Calculated properties

Cr2CoCuTe6 in P3m1 by r²SCAN+rVV10 => density 6.76 g/cm³, energy above competing phases 62 meV/atom, cohesive energy 3.43 eV/atom, states at Fermi level 0.40 per eV per atom
AuVSe3 in P21/m by r²SCAN+rVV10 => density 7.02 g/cm³, energy above competing phases 33 meV/atom, cohesive energy 3.89 eV/atom, states at Fermi level 0.17 per eV per atom
(AsF3)(BF3) in P21 by r²SCAN+rVV10 => density 2.98 g/cm³, energy above competing phases 7 meV/atom, cohesive energy 4.48 eV/atom
In3SbS4 in Pnma by r²SCAN+rVV10 => density 4.83 g/cm³, energy above competing phases 24 meV/atom, cohesive energy 3.52 eV/atom
La2Nb6W3Te3O36 in P-3m1 by DFT-r2SCAN => density 5.59 g/cm³, cohesive energy 5.93 eV/atom
GaZn2LiSe4 in I-42m by r²SCAN+rVV10 => density 4.81 g/cm³, energy above competing phases 3 meV/atom, cohesive energy 3.29 eV/atom
MoZnO3 in C2/c by r²SCAN+U => density 6.23 g/cm³, energy above competing phases 87 meV/atom
NbRuIn2Sn3 in Pmm2 by DFT-r2SCAN => density 7.26 g/cm³, energy above competing phases 102 meV/atom, cohesive energy 3.97 eV/atom, states at Fermi level 0.28 per eV per atom
ZrAgO3 in P2_1/c by DFT-r2SCAN => density 6.60 g/cm³, energy above competing phases 37 meV/atom, cohesive energy 5.69 eV/atom, states at Fermi level 0.08 per eV per atom
InCoCuO4 in P4_122 by r²SCAN+U => density 6.62 g/cm³, energy above competing phases 124 meV/atom
GeWO5 in Pmc2_1 by DFT-r2SCAN => density 5.93 g/cm³, cohesive energy 5.77 eV/atom
Zn2AgTlO4 in R-3m by DFT-r2SCAN => density 7.61 g/cm³, energy above competing phases 11 meV/atom, cohesive energy 3.49 eV/atom
GeIrO3 in P-1 by DFT-r2SCAN => density 10.04 g/cm³, energy above competing phases 83 meV/atom, cohesive energy 5.20 eV/atom, states at Fermi level 0.22 per eV per atom
YBa3N3 in R3m by DFT-r2SCAN => density 5.26 g/cm³, energy above competing phases 173 meV/atom, cohesive energy 4.35 eV/atom, states at Fermi level 0.45 per eV per atom
Mn3Li8Ge4O15 in P1 by r²SCAN+U => density 3.71 g/cm³
ZnFeZr2 in Fm-3m by DFT-r2SCAN => density 7.13 g/cm³, energy above competing phases 90 meV/atom, cohesive energy 4.53 eV/atom, states at Fermi level 0.53 per eV per atom